Computed values

Compound & Space group & System & Functional & Cleaving energy [J m-2] \\
\hline
WS2 & P63/mmc & sheet, 3 layers & SevenNet-0+D3(BJ) (machine-learned potential) & 0.53 \\